Calculated properties

formula & symmetry & case & functional & remark & result \\
\hline
hexagonal Fe$_2$MnPt & P$\bar{6}$m2 & - & PET-OMat-S (machine-learned potential) & - & ΔH$_f$ 0.03 eV per atom \\
trigonal SrCaMgH$_6$ & P$\bar{3}$m1 & 2/2 superlattice & r²SCAN & - & calculated band gap 2.89 eV \\
Pd4Ag2ZnHg & P4/mmm & 1 + 1 superlattice & SCAN & - & mean atomic volume 15.8 Å³ per atom \\
orthorhombic NiRuAl$_3$ & Cmme & 2/2 superlattice & HSE03 & - & electronic density of states near the Fermi level (within about 0.4 eV) 0.300 states/eV per atom \\
monoclinic ordered Nb$_2$Se$_{1.5}$S$_{1.5}$ & Pm & 1/1 superlattice & PET-MAD-S 1.6 (machine-learned potential) & - & mean atomic volume 19.6 Å³ per atom \\
monoclinic ordered Mo$_{0.5}$W$_{0.5}$Pt$_2$Pd$_2$ & P2/m & 1/1 superlattice & r²SCAN & - & ΔH$_f$ -0.21 eV per atom \\
SrLiIn2Sn & I4mm & - & r²SCAN & - & ΔH$_f$ -0.49 eV per atom \\
orthorhombic Sc$_2$AgMg & Cmcm & - & HSE & doubtful: it includes the strain energy of another functional's geometry & ΔH$_f$ -0.17 eV per atom \\
Zr4RhAg & Cmmm & - & PBEsol+DMFT & - & maximum PM-phase persistent d-shell moment 0.066 Bohr magnetons; maximum equal-time d-shell moment 1.221 Bohr magnetons; quasiparticle mass enhancement 1.023 \\
tetragonal Ta$_2$VFe & P4/mmm & - & PBEsol+DMFT & - & maximum PM-phase persistent d-shell moment 0.317 Bohr magnetons; maximum equal-time d-shell moment 1.828 Bohr magnetons; quasiparticle mass enhancement 1.355 \\
trigonal ordered Zr$_{0.5}$Ti$_{0.5}$MoMgC & P3m1 & 1/1 superlattice & HSE & doubtful: it includes the strain energy of another functional's geometry & ΔH$_f$ -0.28 eV per atom \\
monoclinic ordered Zr$_{0.5}$Ti$_{0.5}$S$_{0.5}$Se$_{1.5}$ & Cm & - & HSE06+D3(BJ) & - & calculated band gap 0.22 eV \\
cubic Ti$_3$Sn & Pm$\bar{3}$n & - & LDA & - & electronic density of states near the Fermi level (within about 0.4 eV) 1.553 states/eV per atom \\
Fe2CoPt & P-6m2 & - & r²SCAN & - & net spin moment 2.07 Bohr magnetons per atom \\
tetragonal Zn$_2$VS$_4$ & I$\bar{4}$ & - & r²SCAN & - & net spin moment 0.14 Bohr magnetons per atom \\
monoclinic Au$_4$TiCu & C2/m & 2/2 superlattice & r²SCAN & doubtful: it includes the strain energy of another functional's geometry & ΔH$_f$ -0.20 eV per atom \\
TiNbCo4 & Pmma & 2 + 2 superlattice & r²SCAN & doubtful & electronic density of states near the Fermi level (within about 0.4 eV) 1.095 states/eV per atom; spin polarization P close to the Fermi level -9.41 %; maximum spin magnetic moment on a single atom 1.561 Bohr magnetons \\
CsKGa2Pb2 & P4mm & - & r²SCAN & - & a 4.772 Å; lattice constant c 9.314 Å; density 5.683 g/cm^3; ⟨d$_{NN}$⟩ 3.165 Å; mean bond length at the Ga site for 4-fold coordination 2.942 Å \\
hexagonal NbMo$_2$Ru$_3$ & P$\bar{6}$m2 & - & RPA@PBEsol & doubtful: it includes the strain energy of another functional's geometry & ΔH$_f$ 0.08 eV per atom \\
tetragonal MnRu$_2$Sb & P4/mmm & - & PET-OMat-S (machine-learned potential) & - & mean atomic volume 15.3 Å³ per atom \\
triclinic BeAlGaTe$_4$ & P1 & 2/2 superlattice & HSE & - & mean bond length at the Ga site for 4-fold coordination 2.640 Å \\
Co4CuMnSn2 & P4/mmm & 1 + 1 superlattice & SevenNet-l3i5 (machine-learned potential) & - & G$_{VRH}$ 49.32 GPa; aggregate Young's modulus Y (VRH) 132.0 GPa; second-order elastic constant C$_{11}$ 181.7 GPa; second-order elastic constant C$_{12}$ 97.32 GPa; second-order elastic constant C$_{13}$ 123.2 GPa; second-order elastic constant C$_{33}$ 173.2 GPa \\
MoRu2Si2Ta & Pmm2 & 1 + 1 superlattice & TPSS & - & electronic density of states near the Fermi level (within about 0.4 eV) 0.505 states/eV per atom \\
rhombohedral ordered LiLuPdSi$_{0.5}$Ge$_{0.5}$ & R3m & 2/2 superlattice & TASK & - & calculated band gap 0.65 eV \\